DFT (r2SCAN) predicts that LiAc$_{2}$Ru in No. 225 has a theoretical band gap of 0.00 eV.
hybrid DFT (HSE06) predicts that Cs$_{2}$S$_{2}$ in No. 71 has a theoretical band gap of 2.70 eV.
hybrid DFT (HSE06) predicts that geikielite (MgTiO$_{3}$) has a theoretical band gap of 5.31 eV. Measurements on it find a band gap of 3.7 eV (298 K).
hybrid DFT (HSE06) gives Bi$_{2}$NF$_{3}$ in No. 115 a theoretical band gap of 2.61 eV.
DFT (r2SCAN) gives Li$_{2}$CdCl$_{4}$ in No. 65 a theoretical band gap of 4.66 eV.
GW (G0W0@r²SCAN) predicts that CaPb$_{2}$I$_{6}$ in No. 119 (start: r²SCAN) has a theoretical band gap of 2.86 eV.
hybrid DFT (HSE06) gives Cs2CdSiO4 in I-4 a theoretical band gap of 4.58 eV.
r²SCAN+rVV10 predicts that Ga$_{2}$O$_{3}$ in No. 139 has a theoretical band gap of 1.39 eV. When Ga2O3 (C2/m) is measured, the band gap is 4.9 eV (direct).
hybrid DFT (HSE06) gives NbVO$_{2}$F$_{6}$ in No. 38 a theoretical band gap of 3.91 eV.
hybrid DFT (HSE06) gives ZnIr$_{2}$Se$_{4}$ in No. 164 a theoretical band gap of 0.53 eV.
hybrid DFT (HSE06) gives Sr$_{2}$BiGaO$_{6}$ in No. 148 a theoretical band gap of 1.83 eV.
hybrid DFT (HSE06) gives WO$_{3}$ in No. 185 a theoretical band gap of 3.23 eV. Experiment gives WO3 (γ, monoclinic I) a band gap of 2.6 eV (298 K).
hybrid DFT (HSE06) predicts that La$_{2}$NCl$_{3}$ in No. 72 has a theoretical band gap of 4.47 eV.
hybrid DFT (HSE06) gives LaNiBi in P4/nmm a theoretical band gap of 0.00 eV.
hybrid DFT (HSE06) gives Ba$_{2}$SrBr$_{6}$ in No. 71 a theoretical band gap of 5.62 eV.
hybrid DFT (HSE06) gives ThNI in No. 166 a theoretical band gap of 2.77 eV.